Computed values

According to PET-OMat-S (machine-learned potential), GaAlNAs (P3m1) (at p = 6 GPa) has a volume of 16.0 Å³/atom.
According to PET-MAD-S 1.6+D3(BJ) (machine-learned potential), indium monotelluride (R3m) (under biaxial strain of -4.5% in the (0001) plane, other dimensions fixed) has an energy relative to the unstrained cell of 37.41 meV/atom and a mean in-plane stress, positive in tension of -4.181 GPa.
At the DFT (PBEsol) level, BaSrSn2N4 (I-4) shows a lowest optical phonon at the zone centre (negative if imaginary) of 105.4 cm⁻¹.
At the WC level, Zn3Si (Cmmm) (constrained to the Cu3Si lattice) (remark: doubtful) shows a mean Fermi velocity of 13.31 10⁵ m/s.
At the optB88-vdW level, ScW2B4 (Immm) shows a density of states within about 0.2 eV of the Fermi level of 0.200 states/eV per atom.
According to BEEF-vdW, Ca3Al (P-6m2) (remark: without LO-TO splitting) has a highest zone-center phonon frequency of 231 cm-1.
At the PET-OMat-S (machine-learned potential) level, BaAu2GaGe (F222) shows a volume of 24.1 Å³/atom.
According to mBEEF, hexagonal lanthanum(III) oxide (uniaxial strain ε = -1.5% along [1-100]) has an energy relative to the unstrained cell of 0.535 meV/atom and a uniaxial stress, positive in tension of -0.792 GPa.